Cr6N (P-31m) was studied in PBEsol+DMFT, where its largest lasting moment of a d shell in the paramagnet equals 0.377 μB, its largest instantaneous moment of a d shell equals 2.087 μB and its mass enhancement of the quasiparticles equals 1.476.

WPd4 (I4/m) was studied in PBEsol+DMFT, where its largest lasting moment of a d shell in the paramagnet equals 0.019 μB, its largest instantaneous moment of a d shell equals 0.770 μB and its mass enhancement of the quasiparticles equals 1.028.

Mn3FeNi2 (P4/mmm) (-3% biaxial strain in the (110) plane) was studied in PBEsol+DMFT, where its largest lasting moment of a d shell in the paramagnet equals 3.463 μB and its largest instantaneous moment of a d shell equals 3.630 μB.

Within PBEsol+DMFT, MgO4Ru (Pnc2) ((001) biaxial strain, ε = -0.8%) is found to have a largest lasting moment of a d shell in the paramagnet of 0.430 μB, a largest instantaneous moment of a d shell of 1.731 μB and a mass enhancement of the quasiparticles of 1.302.